Calculated properties

Crystal  Case  Theory  Remark  C_Q(¹⁷O) [MHz]
amorphous InGaZnO4  O atom (bonded to 1 Ga and 2 Zn; 2.77 Å from the defect) at an O vacancy holding one H (charge +1; as H on metal; the missing O was bonded to 1 Ga and 2 Zn; nearest metals Zn at 1.8 Å, Zn at 2.6 Å, Ga at 3.5 Å, Zn at 3.6 Å and Zn at 3.6 Å)  LAK on r2SCAN geometries  such values missed their lab check; a learned potential made the glass; includes a lasting rearrangement of the glass  3.57